compound; symmetry; case; functional; density of states within about 0.2 eV of the Fermi energy [states/eV per atom]
ScZrSnN; #186; -; HSE06 hybrid DFT; 0.316
Ir2CoAl4; #166; -; optPBE-vdW; 0.556
SnPtS2Te2; #10; -1.2% [100] uniaxial strain; optB88-vdW; 0.160
Ti3RhNi2; #123; -; r2SCAN meta-GGA; 1.149